formula  symmetry  system  method  result
Ti2Cu3  C2/m  -  HSEsol  density of states within about 0.2 eV of the Fermi level 0.395 states/eV per atom
MgZnO2  Cmmm  at 4.5 GPa  PET-MAD-S 1.6 (machine-learned potential)  volume 12 Å³ per atom